Calculated properties

HSE predicts that LiCrPBr (space group P3m1, No. 156) has a calculated bandgap of 1.4 eV.

HSEsol gives cubic KCdF3 a calculated bandgap of 4.9 eV.

HSE06@PBE gives SnWO5 (space group Pmn2_1, No. 31) a calculated bandgap of 2.7 eV.

rSCAN gives C2Si5 (space group Imma, No. 74) a calculated bandgap of 0.9 eV.

r2SCAN+D3(BJ) predicts that InGaAlAs3 (space group P3m1, No. 156) has a calculated bandgap of 0.4 eV.

MS2 gives MgCdW2O8 (space group P2, No. 3) (uniaxially strained by +3.6% along [001]) a calculated bandgap of 3.2 eV.

SCAN gives MoCrO6 (space group Amm2, No. 38) a calculated bandgap of 1.6 eV.

LAK predicts that PdNi4 (space group R-3m, No. 166) (spin polarisation off) has a calculated bandgap of 0.0 eV.

GLLB-SC predicts that Y3CF5 (space group P-62m) (at 2 GPa) has a calculated bandgap of 2.6 eV.

GGA-PBEsol predicts that Ga5PAs4 (space group I-4m2, No. 119) has a calculated bandgap of 0.7 eV. Experiment gives GaP0.2As0.8 (alloy, F-43m) a band gap of 1.67 eV (polycrystal, 1e+17 carriers per cm³, 300 K, direct, electroreflectance).

LDA predicts that gamma-InSe (space group R3m, No. 160) has a calculated bandgap of 0.2 eV. When it is measured, the band gap is 1.25 eV (γ, single crystal, 298 K, PL peak energy, exfoliated multilayer flake about 20 nm thick, photoluminescence).

GGA-PBE gives NaLiTiCoO4 (space group Cm, No. 8) (remark: doubtful) a calculated bandgap of 0.2 eV.

LDA gives CdS (space group P6_3mc, No. 186) a calculated bandgap of 0.9 eV. In the lab, CdS (sphalerite, F-43m) shows a band gap of 2.42 eV (298 K).

WC gives antiperovskite Ca3PbO (at a pressure of 1 GPa) a calculated bandgap of 0.0 eV.

HSEsol predicts that HgSc2S4 (space group P-42m) (on the lattice of HgGa2S4) has a calculated bandgap of 1.9 eV.

HSE gives TiSnS4 (space group P-3m1, No. 164) a calculated bandgap of 1.1 eV.